Calculations on Pd3Se7TeTi (space group Cm) with r²SCAN+D3(BJ) yield an average nearest-neighbor distance at the 6-coordinate Pd site of 2.547 angstrom.